Calculated properties

An O atom (neighbours Ga at 1.83 Å (which has 4 O), Zn at 1.83 Å (3 O), Zn at 1.94 Å (4 O); 2.72 Å from the defect) at an O vacancy holding one H (charge -1; as H on metal; the missing O was bonded to 1 In, 1 Ga and 2 Zn; nearest metals Ga at 1.9 Å, Zn at 2.4 Å, Zn at 2.5 Å, In at 2.9 Å and Ga at 3.4 Å) in melt-quenched amorphous InGaZnO4 (quench rate 270 K/ps) was studied in LAK on r2SCAN geometries (remark: such values missed their lab check; a learned potential made the glass; it may ionize in a larger cell; metals trap two of the electrons, and in HSE06 such forms are almost never as stable as charge +1), where its quadrupole coupling C_Q of ¹⁷O equals 4.04 MHz and its field-gradient asymmetry η equals 0.52.